First-principles data

[r2SCAN meta-GGA] Co2AlSi2 [C2/m]: volume = 12.0 Å³/atom